Computed values

Pd₃InSn₂ (P6₃/mmc, #194) by revTPSS → calculated band gap 0.00 eV
Ru₃RhCo₆ (P3m1, #156), uniaxial [1-100] strain of +4.5%, laterally clamped by DFT-HSE06 → calculated band gap 0.00 eV